Q: What does DFT-LDA give for a monoclinic CuGaOS(001) slab (P2_1/c) (film thickness 14.7 Å)?
A: The ionisation energy is 5.0 eV.

Q: What does r2SCAN+D3(BJ) give for a sheet of Mo4S5Se2Te (Pm) (2 layers) (remark: doubtful)?
A: The ionisation energy is 4.8 eV.

Task: estimate the r2SCAN meta-GGA result for a (110) slab of ordered Cd0.5Zn0.5S (approximately 10 Å in thickness, {21-30}-oriented in the parent hexagonal frame, oxygen in place of the outermost sulfur).
Answer: ionisation energy 6.1 eV

Q: What does DFT (PBEsol) give for a tetragonal RbCaCl3(100) slab (I4/mcm) (film thickness 7.4 Å)?
A: The ionisation energy is 7.1 eV.

Task: estimate the HSE06 hybrid DFT result for an α-cristobalite GeO2(100) slab (film thickness 7.5 Å).
Answer: ionisation energy 9.0 eV

Q: What does DFT-LDA give for an ultrathin sheet of monoclinic SrPb2O2Cl2 (C2/m) (2-layer-thick film)?
A: The ionisation energy is 6.3 eV.

Q: What does r2SCAN meta-GGA give for the (11-20) surface of Cd3S2Te (P3m1) (10.7 Å film)?
A: The ionisation energy is 5.7 eV.

Task: estimate the DFT (PBEsol) result for a rhombohedral PbSnPo2(11-20) slab (R-3m) (film thickness 9.2 Å).
Answer: ionisation energy 4.4 eV